At the PBEsol ΔSCF on r²SCAN geometries level, a Zr atom (bonded to 6 O at 2.08 to 2.25 Å and 1 N at 2.72 Å; 1.9 Å from the defect's centre; 2.7 Å into the amorphous ZrO2 from the electrode's outer plane) at an O vacancy (2.0 Å into the amorphous ZrO2 from the electrode's outer plane) in a stack of amorphous ZrO2 layer between (001)-oriented TiN electrodes with an additional 5.2 oxygen atoms per square nanometre (remark: atoms' shifts narrowly missed their lab check; one small model of the interface; includes a wider rearrangement of the stack; atoms move off their sites; the defect has rebonded away from its first site; a final state screened by an electron from the metal, up to 1 eV under the poorly screened one; the oxide's binding energies are probably too high) shows a Zr 3d XPS binding energy difference (solid vs. Fermi level minus gas-phase ZrF4 vs. vacuum level) of -8.94 eV.